r²SCAN+rVV10 run on initially bare amorphous HfO2, after adsorbing 7.5 HBr per nm², 1.20 nm² cell (remark: a rebuilt layer, which a real surface needn't reach; from a provisional projection; one patch of a glass that a learned potential made) finished: mean ICOHP of the intact back bonds to O before the modification (lifted surface Hf bonded to 5 Br of the added atoms) = -6.24 eV, mean ICOHP of the intact back bonds to O after the modification (lifted surface Hf bonded to 5 Br of the added atoms) = -4.68 eV
r²SCAN+rVV10 run on initially bare amorphous InGaZnO4, after adsorbing 6.9 H per nm², 1.16 nm² cell (remark: a rebuilt layer, which a real surface needn't reach; from a provisional projection; one patch of a glass that a learned potential made) finished: mean ICOHP of the intact back bonds to O before the modification (surface Zn bonded to 1 H of the added atoms) = -2.02 eV, mean ICOHP of the intact back bonds to O after the modification (surface Zn bonded to 1 H of the added atoms) = -1.75 eV
r²SCAN+rVV10 run on initially clean rutile TiO2(110) with 7.8 O atoms per nm² each replaced by 2 F atoms, cell area 1.15 nm² (remark: a rebuilt layer, which a real surface needn't reach; from a provisional projection; sensitive to the slab's thickness) finished: mean ICOHP of the intact back bonds to O before the modification (lifted surface Ti bonded to 4 F of the added atoms) = -6.06 eV, mean ICOHP of the intact back bonds to O after the modification (lifted surface Ti bonded to 4 F of the added atoms) = -5.72 eV